DFT results

With RPBE//r2SCAN+rVV10, we obtain for the etch step (*Si)(*SiH)2Si(OCH3) + H2O(g) → (*Si)(*SiH)Si(OCH3)(OH) + *SiH2 (H2O breaking the Si-Si chain bond) on hydrogen-terminated silicon (110) with one Si-H bond per top-layer atom (1.25 nm² cell) (remark: not checked against measurements) a reactant adsorption energy (negative if bound) of 0.08 eV, a reaction energy ΔEr (product relative to isolated reactants) of 1.07 eV and a product energy relative to the separated reactants at the best site found of 1.00 eV.

With RPBE//r2SCAN+rVV10, we obtain for the etch step (*O)Si(OH)3 + H2O(g) → *OH + Si(OH)4(g) (H2O breaking the last Si-O back bond; once the site has reacted with 2 H2O) on amorphous SiO2 surface with 1.4 free OH/nm² (at the Si that starts bonded to O at 1.62, O at 1.63, O at 1.63 and O at 1.64 Å, whose 1.64 Å bond breaks, 1.45 nm² cell) (remark: not checked against measurements; one patch of a glass that a learned potential made; one site of one small amorphous model; the surface is metastable, as it has a lower form) a reactant adsorption energy (negative if bound) of -0.65 eV, a reaction energy ΔEr (free reactants → free products) of 0.25 eV, a reaction energy E_rxn (separated reactants to separated products, best of the sites sampled) of 0.18 eV, a final-state energy relative to the separated reactants (products still adsorbed) of 0.12 eV and an E_des of the gaseous product of 0.13 eV.

Calculations on the etch step (*Ge)GeH2Cl + H(g) → *Ge• + GeH3Cl(g) (H• breaking the last Ge-Ge back bond) on Ge(111) with one H bonded to every outermost Ge atom (1.25 nm² cell) with HSE06-D3(BJ)//r2SCAN+rVV10 (remark: not checked against measurements) yield an adsorption energy before reaction (negative if bound) of -0.01 eV, a reaction energy ΔE = E(separated products) − E(separated reactants) of -0.71 eV, an E(adsorbed products) − E(separated reactants) of -1.11 eV and an E_des(product) of 0.40 eV.

With rev-vdW-DF2//r2SCAN+rVV10, we obtain for the ligand transfer F* + SiHCl(CH3)2 → H* + SiFCl(CH3)2, which hands H to a top Al atom (originally bonded to 2 O and 2 F) on fluorinated α-Al2O3(0001), with 10.2 F per nm² (1.37 nm² cell) (remark: not checked against measurements; the starting site has a lower form) an adsorption energy before reaction (negative if bound) of -0.38 eV, a reaction energy ΔE = E(separated products) − E(separated reactants) of 0.22 eV, an E(adsorbed products) − E(separated reactants) of -0.18 eV and an E_des(product) of 0.40 eV.